[r2SCAN molecular dynamics] GaN(0001), with three Cl for every four top Ga atoms, recoil ejection of N from the surface, kick along the outward normal to the N atom, which has 4 N-Ga bonds to the surface and lies 2.76 Å below the highest atom, 1.05 nm² cell at 0 K, one trajectory after a recoil of 12.44 eV: kinetic energy of N along the surface normal at t = 49.71 fs = 0.83 eV, kinetic energy of N along the surface normal at t = 64.56 fs = 0.92 eV, kinetic energy of N along the surface normal at t = 76.51 fs = 0.94 eV, kinetic energy of N along the surface normal at t = 90.89 fs = 0.93 eV
[r2SCAN molecular dynamics] N/Mo(110) at a coverage of 1.2 atoms/nm², recoil ejection of N from the surface, single trajectory, topmost N bonded to 4 Mo atoms of the slab and given 6.955 eV of kinetic energy along the outward normal, 0.84 nm² supercell, T = 0 K: kinetic energy of N along the surface normal at t = 5.74 fs = 5.19 eV, kinetic energy of N along the surface normal at t = 13.21 fs = 2.28 eV, kinetic energy of N along the surface normal at t = 25.07 fs = 0.93 eV, kinetic energy of N along the surface normal at t = 41.5 fs = 0.50 eV, kinetic energy of N along the surface normal at t = 61.15 fs = 0.34 eV